{"compound": "PtNi2CuRu4", "space_group": "P4mm, tetragonal", "method": "PBEsol+DMFT", "largest long-lived d-shell local moment in the paramagnetic state [μ_B]": 0.279, "highest instantaneous on-site magnetic moment of the d electrons [μ_B]": 1.595, "m*/m_band": 1.326}
{"compound": "MnNiSn", "space_group": "F-43m, cubic", "system": "Al substituting for Ni, 1 in 8", "method": "PBEsol+DMFT", "largest long-lived d-shell local moment in the paramagnetic state [μ_B]": 3.554, "highest instantaneous on-site magnetic moment of the d electrons [μ_B]": 3.705}
{"compound": "Mn2FeAl3", "space_group": "P4/mmm, tetragonal", "system": "(110) slab, 6.0 Å film", "method": "PBEsol+DMFT", "largest long-lived d-shell local moment in the paramagnetic state [μ_B]": 2.824, "highest instantaneous on-site magnetic moment of the d electrons [μ_B]": 3.127}
{"compound": "La2PtNiZn4", "space_group": "Amm2, orthorhombic", "method": "PBEsol+DMFT", "largest long-lived d-shell local moment in the paramagnetic state [μ_B]": 0.032, "highest instantaneous on-site magnetic moment of the d electrons [μ_B]": 0.929, "m*/m_band": 1.042}